{"formula": "non-crystalline TiO2 with 4.1 surface OH groups per square nanometer", "case": "(benzene)(1,3-cyclohexadiene)ruthenium adsorbed, 1.46 nm² supercell", "xc": "r²SCAN+rVV10", "remark": "one patch of a glass that a learned potential made", "change in the surface-normal dipole moment per cell on adsorption, positive if its positive end is on the vacuum side [e Å]": 0.27, "shift in the adsorption energy due to zero-point vibrations [eV]": 0.04, "harmonic entropy change of adsorption, ΔS_ads(250 °C, 1 bar) [J/(mol K)]": -189}